Q: What does DFT (r2SCAN) give for IrRh2Co3Ni2 (space group C2/m)?
A: The net moment is 1.24 μB per atom.

Q: What does DFT (LDA) give for AlMnPt₂(110) (space group P4/mmm) (16.1 Å film) (remark: not the ground state)?
A: The net moment is 1.01 μB per atom.

Task: estimate the mBEEF result for Co₂InTa (space group Fm3̄m).
Answer: net moment 0.50 μB per atom

Q: What does hybrid DFT (HSE06) give for the (100) surface of V5Pd7 (space group C2/m) (4.1 Å film) (remark: doubtful: the cells may be in different spin or electronic states, so their differences needn't come from the stated change)?
A: The net moment is 1.28 μB per atom.

Q: What does hybrid DFT (HSE06) give for Heusler Ag₂DyIn?
A: The net moment is 1.25 μB per atom.

Task: estimate the LDA (VWN) result for the (010) surface of Co3PdNi (space group Cmcm) (11.2 Å film).
Answer: net moment 1.22 μB per atom

Task: estimate the DFT-PBEsol result for Fe₅Ga₃N (space group I4mm).
Answer: net moment 0.35 μB per atom

Task: estimate the hybrid DFT (HSE06) result for Cu₂NiRh(112̄0) (space group R3̄m) (3.9 Å film).
Answer: net moment 0.39 μB per atom

Q: What does hybrid DFT (HSE06) give for a (010) film of MnPdTe4 (about 8 Å thick ({11-20} on the underlying hexagonal axes), with Fe for the outermost Mn)?
A: The net moment is 0.49 μB per atom.

Q: What does AM05 give for a (0001) slab of Bi₃Mn₂ (about 9 Å thick, with Ti for the outermost Mn) (remark: doubtful: the result may owe much to the strain of another method's geometry)?
A: The net moment is 0.46 μB per atom.

Q: What does r²SCAN+rVV10 give for BaO₆PtRu (space group P312)?
A: The net moment is 0.22 μB per atom.

Q: What does DFT (r2SCAN) give for MgMnO₆Sc₂(112̄0) (space group R3̄) (10.5 Å film)?
A: The net moment is 0.30 μB per atom.

Q: What does PBEsol+SOC give for OSeU (space group P4/nmm)?
A: The net moment is 0.52 μB per atom.

Task: estimate the DFT-PBEsol result for Cr₂MnO₈Te(010) (space group Cmmm) (9.6 Å film) (remark: not the ground state).
Answer: net moment 0.65 μB per atom

Task: estimate the hybrid DFT (HSE06) result for CoFe₅Ni₄(110) (space group P4/mmm) (7.0 Å film).
Answer: net moment 2.12 μB per atom

Task: estimate the WC result for Fe₃Ir (space group Pmmn).
Answer: net moment 0.00 μB per atom

Q: What does LDA+U give for the (001) surface of Cs2PuO2Cl4 (space group C2/m) (5.9 Å film)?
A: The net moment is 0.22 μB per atom.

Q: What does r²SCAN+rVV10 give for Cr₂GaSe₈V₂ (space group Imm2)?
A: The net moment is 0.69 μB per atom.

Task: estimate the DFT-PBEsol result for Co₃Ni₆Pd (space group P2₁/m).
Answer: net moment 0.92 μB per atom

Task: estimate the hybrid DFT (HSE06) result for Fe₄GaGeMn₂ (space group Amm2).
Answer: net moment 2.44 μB per atom

Task: estimate the DFT-PBEsol result for CoNiPd₂(112̄0) (space group R3m) (5.3 Å film).
Answer: net moment 0.85 μB per atom

Q: What does DFT (r2SCAN) give for F₄Ir(010) (space group Fdd2) (11.9 Å film)?
A: The net moment is 0.36 μB per atom.

Q: What does WC give for Cu₂GeMnS₄ (space group Fmm2)?
A: The net moment is 0.62 μB per atom.

Task: estimate the DFT-PBEsol result for PdV(110) (space group Pnma) (5.9 Å film).
Answer: net moment 0.41 μB per atom

Task: estimate the DFT (r2SCAN) result for CrFeSiV(110) (space group F4̄3m) (6.0 Å film) (remark: doubtful).
Answer: net moment 0.83 μB per atom

Q: What does DFT-PBEsol give for CoNdSi₃ (space group I4mm)?
A: The net moment is 0.65 μB per atom.

Task: estimate the DFT (r2SCAN) result for NiO₅Ti₂(001) (space group Cmcm) (14.8 Å film).
Answer: net moment 0.25 μB per atom

Q: What does vdW-DF2 give for NiO₃Sr (space group R3̄m)?
A: The net moment is 0.17 μB per atom.

Task: estimate the HISS result for O₃ScV (space group R3̄).
Answer: net moment 0.40 μB per atom

Task: estimate the hybrid DFT (HSE06) result for the (001) surface of KFeCl4 (space group P21/c) (9.7 Å film).
Answer: net moment 0.83 μB per atom

Q: What does DFT-PBEsol give for Co₃Ni₂Pt(110) (space group C2/m) (9.7 Å film)?
A: The net moment is 1.18 μB per atom.

Task: estimate the hybrid DFT (HSE06) result for a (101̄0) slab of Ge₂Mn₃SiZr₃ (about 11 Å thick (on the ordered crystal's own axes), with Pb for the outermost Ge).
Answer: net moment 0.88 μB per atom